DFT results

Formula & Space group & Case & Theory & Result \\
\hline
InAlGa2TeSe3 & Cm & +1.6% biaxial strain in the (100) plane, other dimensions held & r²SCAN+D3(BJ) & avg. NN distance r$_{NN}$ 2.534 Å; shortest In–neighbor distance in the first coordination shell 2.587 Å; longest In–neighbour distance in the first coordination sphere 2.773 Å \\
BaSi4O9 & C2 & - & r²SCAN & wavenumber of the lowest-lying optical phonon at the Brillouin zone centre (negative if imaginary) 35.13 1/cm; average high-frequency dielectric constant 2.942; static refractive index n(0) averaged over directions 1.715 \\
CsKNaAs & P$\bar{3}$m1 & - & PBEsol & bulk modulus 13 GPa \\
PdGa & P2$_1$3 & with the lattice vectors of PdAl & r²SCAN+rVV10 & electronic density of states near the Fermi level (within about 0.2 eV) 0.251 states/eV per atom \\